Within r2SCAN meta-GGA, a LaMnCuGe2(101) slab in #119 (terminated by Mn over Ge) is found to have a work function φ of 3.99 eV. A Se_{i} center in calcium selenogallate (CaGa2Se4) in #70 was studied in r2SCAN with HSE06 band edges, where its (2+/0) charge transition level above the VBM equals 0.82 eV, its (2+/0) charge transition level below the CBM equals 2.21 eV, its (0/2-) charge transition level above the VBM equals 1.84 eV and its (0/2-) charge transition level below the CBM equals 1.19 eV. Within r2SCAN+rVV10 with HSE06 band edges, a vanadium-on-Cd substitution in Cd4SeS3 in #160 (Wyckoff position 3a (0, 0, 0)) is found to have a zero-phonon line energy E_ZPL for capture of a hole by the defect with charge 0 of 1.50 eV, a d_FC (hole capture, initial charge state 0) of 0.40 eV, a mean phonon energy ħω for hole capture at q = 0 of 25 meV, a HR factor S, lower limit (h⁺ capture, charge state 0) of 16.0, a classical barrier ΔE_b for non-radiative hole capture in the 0 charge state of 0.75 eV and a photoluminescence peak energy for radiative recombination of a valence-band hole with the defect in charge state 0 of 1.10 eV. A neutral V_{Ga} center in chalcopyrite Ga2AsP (Ga-rich limit) was studied in r2SCAN meta-GGA, where its E_f equals 4.23 eV.